First-principles data

In2AlAs2Sb in P-3m1, -1.5% biaxial strain in the (0001) plane | r²SCAN+D4 | volume per atom 22 Å³/atom